DFT results

W in an interstitial position (W_i) in monoclinic HfO2 (charge -1, spin 1/2, about C1 symmetry, nucleus: Hf with 7 O at 2.04 to 2.23 Å, 5.24 Å from the atom with the most spin) was studied in HSE (remark: hardly checked against measurements for such a metal; the isotropic part lacks core polarization), where its smallest-magnitude principal value of the ¹⁷⁷Hf hyperfine tensor equals 11.1 MHz, its ¹⁷⁷Hf A-tensor eigenvalue of intermediate magnitude equals 11.5 MHz and its ¹⁷⁷Hf HFC principal value Aii (greatest in magnitude) equals 14.4 MHz.